First-principles data

Compound & System & Method & Average Si-host bond distance d$_{avg}$ (surface atomic layer) [angstrom] & Average Si–host bond length for Si in the second atomic layer [angstrom] & Average bond length between Si in the third atomic layer and its host neighbors [angstrom] & ⟨d(Si–host)⟩, layer 4 [angstrom] & Average bond length between a Si atom in the sixth atomic layer and its host neighbors [angstrom] \\
\hline
clean GaAs(110) surface & neutral Si atom on As's site, 1.35 nm² cell & r2SCAN+rVV10 & 2.38 & 2.38 & 2.38 & 2.37 & 2.37 \\